Calculated properties

At the r2SCAN+rVV10//rev-vdW-DF2 level, CoCl adsorbed on the mixed cobalt/silicon-terminated (100) face of CoSi already covered with 6.8 CH3 species per square nanometer (1.17 nm² surface supercell) (remark: the same calculation in rev-vdW-DF2 missed its lab check on clean surfaces; the energy of spin polarization is rev-vdW-DF2's; the layer rearranges into a higher form than its reference, and a lower one may exist; the slab's lower magnetic state isn't used) shows a formation energy, ΔE_form, using solid Co, HCl gas and H2 gas as references of -0.54 eV and an adsorption energy relative to that on the clean surface (positive = destabilized) of 0.13 eV.
At the DFT (PBEsol) level, the band of the Hf-F stretch of F bonded to Hf and Mo (mixed with the Mo-F stretch of F bonded to Hf and Mo; the 2nd highest in wavenumber of 3 such; one mode per cell) at the reacting site after the step MoF6 → MoF5* + F* on bare monoclinic HfO2 (-111) slab (1.3 nm² supercell) (remark: such values missed their lab check in r2SCAN+rVV10; other bonds also changed, which the equation doesn't show; the product may have lower forms) shows a harmonic normal-mode frequency of 452 cm⁻¹.
At the HSE06 on r2SCAN geometries level, an O atom (bonded to 4 Zn; to 1 In and 3 Zn without the defect; 2.93 Å from the defect) at an O vacancy with one H 4.0 Å away (charge -1; as H on metal; the missing O was bonded to 4 Zn; the metals nearest to the vacant site are In at 1.9 Å, Zn at 2.0 Å, Zn at 2.0 Å, Zn at 2.0 Å and In at 3.2 Å) in a-In-Zn-O (cation ratio In:Zn = 1:5) (remark: such values missed their lab check; a learned potential made the glass; it may ionize in a larger cell; metals trap two of the electrons, and in HSE06 such forms are almost never as stable as charge +1) shows a C_Q (e²qQ/h) of ¹⁷O of -1.70 MHz.
According to r2SCAN meta-GGA, an In atom (bonded to 4 O; 3.47 Å from the defect) at interstitial H (charge -1; as H on metal; nearest metals In at 1.8 Å, In at 1.8 Å, In at 3.2 Å, In at 3.5 Å and In at 3.6 Å) in a-In-Zn-O (cation ratio In:Zn = 2:1) (remark: not checked against measurements; a learned potential made the glass; usually not the lowest form at this charge; includes a lasting rearrangement of the glass; without the cell's charged background, about 0.2 eV higher per unit of positive charge; with the core hole its sign may differ) has an initial-state contribution to the In 1s binding energy shift from the average over In atoms in the defect-free film of -0.01 eV and an In 1s binding energy shift without final-state effects, relative to the same atom in the absence of the defect of -0.17 eV.
At the r2SCAN+rVV10 level, ZrCl4 adsorbed on GaAs(110) with one OH on each top Ga and one H on each top As (associative (non-dissociative) adsorption at 0.74 nm⁻²) (remark: the surface is metastable, as it has a lower form; at best metastable, as a reacted form is lower in r2SCAN+rVV10) shows a deformation energy of the substrate of 0.63 eV, an E(adsorbate in adsorbed geometry) − E(relaxed free adsorbate) of 1.49 eV, an adsorbate-surface interaction energy relative to the deformed fragments of -3.82 eV, a nonlocal correlation contribution to the adsorption energy (dispersion) of -0.42 eV, a ΔZPE of adsorption of 0.02 eV and a maximum harmonic frequency of the adsorbate of 381 cm⁻¹.
According to HSE06 hybrid DFT, zinc substituting for silicon near the interface of amorphous SiO2 on amorphous InGaZnO4 (2.1 Å from interface 2 in a-SiO2, coordinated by 4 O) (remark: one site in one model; includes a wider rearrangement of the stack; involves a charge at which the stack's own anions bond to each other; not converged with the cell's size; this method missed its lab check) has an effective correlation energy U_eff at charge state 0 of 2.71 eV and an effective correlation energy U_eff at charge state -1 of -0.07 eV.
According to harmonic transition-state theory on r2SCAN+rVV10//rev-vdW-DF2, AlCl3* dissociation to AlCl2* + Cl* on the (100) face of Al-terminated RuAl carrying 11.2 CO per nm² (1.07 nm² surface supercell) (remark: the same calculation in rev-vdW-DF2 missed its lab check on clean surfaces' barriers; the saddle has no imaginary mode on a rigid slab; the layer rearranges into a higher form than its reference, and a lower one may exist; may be too fast, as any rise to the separated fragments isn't counted) has a log10 of the reactive sticking coefficient at 300 °C, neglecting site blocking by the layer of -13.1.
According to DD-r2SCAN, Al on Si's site next to Cl on C's site in 4H-SiC (P63mc) (in its lowest form at each charge) (remark: not checked against measurements) has a lowest principal elastic dipole moment at charge 0 (positive sign: defect expands the lattice) of 15.8 eV, an intermediate principal elastic dipole component, charge 0 (sign convention: positive = expansive) of 21.6 eV and a maximum eigenvalue of the elastic dipole tensor Pij for q = 0 (positive = expansive) of 26.7 eV.
According to RPBE on r2SCAN+rVV10 geometries, a tetragonal PbTiO3(001) thin film (space group P4mm) with gold (001) top and bottom electrodes shorted together (17 cation planes thick, PbO-terminated, fcc Au electrodes strained to the film, abrupt single-domain model) (remark: the same calculation in r2SCAN+rVV10 missed its lab check; the electrode is strained by up to 5.7%; includes any change in the interface's bonding) has a ΔΦB for electrons (P away from electrode − P toward electrode) of 1.05 eV.
At the r2SCAN+rVV10 level, a Si atom (bonded to 3 H and N, and to 3 Co of the surface; one of 2 alike) of intact adsorbed trisilylamine on bare (0001)-oriented cobalt surface (adsorbate coverage of 1.19 per nm²) (remark: at best metastable, as a reacted form is lower) shows a min. Si-H bond distance of 1.49 Å, a longest Si–H bond length of 1.71 Å, a r(Si-N) of 1.79 Å, a minimum Si–Co bond distance to the substrate of 2.29 Å, a longest Si–Co bond length to the surface of 2.64 Å and a vertical position with respect to the top non-H surface atom prior to adsorption of 1.9 Å.
At the r2SCAN+rVV10 level, polar orthorhombic (Pca21) Hf0.5Zr0.5O2 with Sr on 3.12% of the cation sites, compensating vacancies on 1.56% of the O sites and uncompensated vacancies on 3.12% of the O sites (stress-free, one quasi-random Zr16Hf15SrO61 cell) shows a calculated density of 8.025 g/cc and an effective polar phonon frequency of 299 cm⁻¹.
According to rev-vdW-DF2, CH4 adsorbed on Al-terminated Al3Ta(110) precovered with 17.9 Ta per nm² (1.4 nm² cell) has a minimum bond length from adsorbed-species carbon to surface tantalum of 2.77 Å and a largest C-H bond length inside the adsorbate of 1.11 Å.
According to optB88-vdW//rev-vdW-DF2, the reaction CNH2* → NH2* + C* on Al-terminated D023-ZrAl3(110) (remark: the same calculation in rev-vdW-DF2 missed its lab check) has a forward barrier Ea,fwd, referenced to the adsorbed reactant of 0.58 eV.
According to PBEsol ΔSCF on HSE06 geometries, a Si atom (bonded to 1 O at 1.66 Å, 1 N at 1.73 Å and 2 Si at 2.33 to 2.37 Å; bonded to the added N; 0.6 Å into the Si from the interface) at a Si dangling bond (backed by two Si and one O) with added NH2 (charge 0; 0.4 Å into the amorphous HfO2 from the interface) in a stack of HfO2/Si(001) (remark: atoms' shifts narrowly missed their lab check; one small model of the interface; the frozen core made Si's shifts 12% too large in test molecules) has a Si 2p XPS chemical shift from the mean binding energy inside the defect-free silicon of 1.24 eV, a Si 2p core-level shift in the initial-state approximation, relative to the average for atoms inside the silicon in the absence of the defect of 0.67 eV and a core-hole relaxation contribution to the Si 2p photoelectron binding-energy shift, with zero at the mean line inside the defect-free silicon of 0.57 eV.
According to ωB97M(2) with measured sublimation enthalpies, the reaction Ru(hfac)2(CO)2(g) + 6 N2O(g) → Ru(s) + 5 CF2O(g) + 7 CO(g) + 6 N2(g) + 2 HF(g) (hfac: hexafluoroacetylacetonate) (remark: the same calculation in ωB97M-V missed its lab check) has an enthalpy change of the reaction at 298 K of -13.05 eV.
At the transition-state theory on PBEsol with r2SCAN+rVV10's prefactor level, an isolated Ag adatom on Mo(110) under 3% biaxial compressive strain (remark: not checked against measurements) shows a single-path hopping rate in the most favorable direction at 25 °C of 7e+08 s⁻¹, a single-path hopping rate in the most favorable direction at 100 °C of 2.9e+09 s⁻¹, a single-path hopping rate in the most favorable direction at 250 °C of 1.4e+10 s⁻¹ and a single-path hopping rate in the most favorable direction at 400 °C of 3.4e+10 s⁻¹.
According to DFT (PBEsol), polar Pca2₁ HfO2 with cation-site fractions of 3.12% Y and 3.12% P (zero pressure, one Hf30YPO64 SQS) has an average clamped static dielectric constant of 22.7, a static dielectric tensor component ε11 at fixed strain, with 1 along the long axis a of 19.9, a strain-clamped static dielectric constant εbb of 24.4 and a static dielectric constant along the polar c axis at fixed strain of 23.8.
At the r2SCAN meta-GGA level, an In atom (bonded to 5 O; to 6 O without the defect; 2.54 Å from the defect) at an O vacancy holding one H (charge +1; as H on metal; the missing O was bonded to 4 In; nearest metals In at 2.1 Å, In at 2.1 Å, In at 2.4 Å, In at 2.5 Å and Ga at 3.4 Å) in a-In-Ga-O (cation ratio In:Ga = 2:1) (remark: not checked against measurements; a learned potential made the glass; without the cell's charged background, about 0.2 eV higher per unit of positive charge; with the core hole its sign may differ) shows an initial-state contribution to the In 1s binding energy shift from the average over In atoms in the defect-free film of 0.13 eV and an In 1s binding energy shift without final-state effects, relative to the same atom in the absence of the defect of 0.20 eV.
At the HSE06 hybrid DFT level, Ag on Ti's site in tetragonal SrTiO3 (I4/mcm) (net spin 1 μB at charge 0 and 2 μB at charge -1) (remark: one charge is never the lowest (negative U); depends on the cell's size; may include a distortion of the host itself) shows a generalised configuration coordinate offset ΔQ between the 0 and -1 charge states of 2.00 amu^½ Å and a largest shift in atomic position between the relaxed 0 and -1 charge states of 0.14 Å.
According to HSE06 on r2SCAN geometries, an In atom (bonded to 5 O at 2.06 to 2.19 Å) in amorphous In-Zn oxide (In:Zn = 1:1) (defect-free, quenched sample 7) (remark: such values missed their lab check, which had only other elements; a learned potential made the glass; the sign means little, as η is near 1) has a ¹¹⁵In quadrupolar coupling constant C_Q of -81 MHz.
At the DFT (PBEsol) level, the band of the O-H stretch of hydrogen-bonded OH bonded to Si (one mode per cell) at the reacting site after the step O-SiH3* + H2O → O-SiH2(OH)* + H2 (earlier: SiH3(NiPr2) binds at O-H and loses NiPr2 as HNiPr2) on amorphous InGaZnO4 surface model (OH coverage = 6.9 nm⁻²) (1.2 nm² supercell) (remark: not checked against measurements; one small patch, and a learned potential made the glass; the product may have lower forms) shows an infrared intensity I⊥ (per cell, field perpendicular to the surface plane) of 18 km/mol.
At the r2SCAN meta-GGA level, vacancy-assisted Ni migration in titanium nitride (Fm-3m) (on the Ti sublattice, in a pair with one Ti vacancy) (remark: not checked against measurements; activation energies built on it missed their lab check) shows a migration barrier in all three dimensions of 2.88 eV and a highest transition-state energy among the impurity hops, referenced to the ground-state impurity–vacancy complex of 0.61 eV.
According to r2SCAN ΔSCF on r2SCAN+rVV10 geometries, a Si atom (in H5O3Si2; bonded to 3 H and Si) of the adsorbed product of the step O-SiH2(SiH3)* + O3 → O-SiH(SiH3)(OOOH)* (earlier: Si3H8 binds at O-H and loses SiH3 as SiH4) on (101) face of alpha-cristobalite SiO2 carrying 4.9 hydroxyls per square nanometre as single silanols (adsorbate coverage of 0.61 per nm²) (remark: its lab check passed, but had no case like this; the product may have lower forms) has a Si 2p3/2 binding energy (referenced to the vacuum level of the adsorbate-free surface, calibrated to one measured line) of 105.99 eV, an EB(Si 2p3/2) − EB(substrate Si 2p3/2) of -2.66 eV, a ΔBE_initial(Si 2p3/2) vs. substrate peak of -2.14 eV and a final-state contribution to the Si 2p3/2 core-level shift relative to the substrate peak of -0.52 eV.
At the r2SCAN meta-GGA level, the bound vacancy–carbon pair in tantalum (P42/mnm) (most stable inequivalent Ta site, C coordinated by 7 Ta, host Ta relaxed off their lattice sites) (remark: not checked against measurements; includes the vacancy's move to another kind of site) shows a ZPE-uncorrected E_bind(C_i–vacancy) with attraction taken as positive of 0.34 eV and an interstitial C–vacancy binding energy including zero-point energy (positive = attractive) of 0.34 eV.
At the r2SCAN meta-GGA level, a missing aluminum atom near the interface of Al0.5Ga0.5N coherently grown on GaN(0001) (interface 2: N-polar GaN(000-1) in contact with Al0.5Ga0.5N, site 6.0 Å into Al0.5Ga0.5N with 4 N neighbours) (remark: one site in one model; one charge is only metastable; a broken-symmetry spin state; the same calculation in HSE06 missed its lab check) shows an Et − Ev (+1/0), GaN of -0.16 eV.
At the r2SCAN meta-GGA level, Cr at an interstitial site in diamond-cubic germanium (charge state +1, 5 unpaired electrons) shows a chromium–germanium distance for the 4 closest germanium neighbors of 2.58 Å, a spring constant along the Cr–Ge axis for each of the 4 nearest Ge atoms of 3.9 eV/Å², an interatomic distance r between Cr and its 5th–10th closest Ge atoms of 2.88 Å and a bond-stretching force constant k between Cr and its 5th through 10th closest Ge atoms of 1.1 eV/Å².
At the r2SCAN meta-GGA level, an O atom (neighbours Ga at 1.91 Å (which has 4 O), Zn at 1.99 Å (4 O), Zn at 2.06 Å (4 O), In at 2.27 Å (5 O); 2.94 Å from the defect) at an O vacancy with one H 2.0 Å away (charge 0; as H on metal; the missing O was bonded to 2 In and 2 Zn; the metals nearest to the vacant site are In at 2.1 Å, In at 2.2 Å, Zn at 2.2 Å, Zn at 2.4 Å and Zn at 3.4 Å) in a-InGaZnO (In:Ga:Zn = 2:1:1) (remark: a learned potential made the glass; it may ionize in a larger cell; this form is never the stable one in HSE06) shows a spin-up minus spin-down s-electron count in the atomic PAW sphere of 0.008 electrons and a p-orbital spin population in the atom's PAW sphere of 0.042 electrons.
According to r2SCAN+rVV10//rev-vdW-DF2, solid Os(C11H16)(acac)2 (C11H16 has SMILES CC1=CCC2CC1CC=C2C) (molecular crystal, space group C2/c, Z = 4 in the primitive cell, hypothetical structure based on the Ru analogue) (remark: the same calculation in rev-vdW-DF2 missed its lab check on differences between like compounds) has a static-lattice sublimation energy of 135.4 kJ/mol and an estimated sublimation enthalpy ΔH_sub at 298 K (static ΔE_sub − 2RT) of 130.4 kJ/mol.
At the r2SCAN+rVV10//rev-vdW-DF2 level, SiCl4* → SiCl3* + Cl* on Br-precovered, Si-terminated tetragonal MoSi2(112) (6.5 Br/nm²) (1.24 nm² surface supercell) (remark: the same calculation in rev-vdW-DF2 missed its lab check on clean surfaces' barriers; the layer has a lower arrangement that the search missed; the surface itself rearranges; the layer rearranges into a higher form than its reference, and a lower one may exist) shows a TS energy vs. gas-phase reactant of 1.63 eV.
According to r2SCAN meta-GGA, Cl hopping between interstitial positions in niobium nitride (P-6m2) (stable configuration: substitutional Cl plus the N it ejects, evaluated at the highest-energy saddle for three-dimensional diffusion, 1 N and 1 Nb around Cl, host N shifted out of lattice positions) has a shortest chlorine-nitrogen distance of 1.71 Å, a shortest chlorine-niobium distance of 2.13 Å, a Cl–vacancy distance (vacancy on the nearest ideal N site) of 1.09 Å and a jump length of Cl of 1.05 Å.
According to HSE06 on r2SCAN geometries, a Ga atom (with a share of the trapped electrons; neighbours O at 1.88, 1.88 and 1.93 Å; nearest metal Ga at 2.47 Å; 1.5 Å from the defect) at an O vacancy with one H 2.8 Å away (charge -1; as H on metal; the missing O was bonded to 3 Ga; the metals nearest to the vacant site are Ga at 1.5 Å, Ga at 1.7 Å, Ga at 2.2 Å, Ga at 3.2 Å and Ga at 3.3 Å) in a-In-Ga-O (cation ratio In:Ga = 1:5) (remark: such values missed their lab check; a learned potential made the glass; metals trap two of the electrons, and in HSE06 such forms are almost never as stable as charge +1) has a ⁷¹Ga QCC (C_Q) of -18.2 MHz and an EFG tensor asymmetry of 0.78.
According to PBE0-D3(BJ)//ωB97X-D3(BJ), the gas-phase ion-pair formation e⁻ + Mo(CO)4(py) → Mo(CO)3(py)⁻ + CO⁺ + e⁻ (py: pyridine) (remark: not checked against measurements) has a thermodynamic energy threshold E_thr at 0 K of 14.14 eV.